Calculated properties

YAuOS in P2221
functional: r²SCAN
formation energy per atom: -2.16 eV atom⁻¹

HfTi5N6 in C2/m, monoclinic
functional: r²SCAN
stiffness coefficient c11: 532 GPa
stiffness coefficient c12: 155 GPa
stiffness coefficient c13: 180 GPa
stiffness coefficient c22: 523 GPa
stiffness coefficient c23: 173 GPa
stiffness coefficient c33: 510 GPa